compound	space group	case	theory	Fermi-level DOS per atom [states/(eV atom)]
TiSi2	Fddd	substrate-free layer, 1.85 nm thick, parallel to the (010) plane, thickness of 27 atomic layers, both outermost layers Si, each 0.72 Å from the subsurface Ti layer as cut, lattice parameters ordered a < b < c	r²SCAN	0.417